Calculated properties

Cu2In2SeS3 (C2) by TM (remark: doubtful: it includes the strain energy of another functional's geometry) → energy of mixing from CuInSe2 and CuInS2 in the I-42d structure 1.259 meV/atom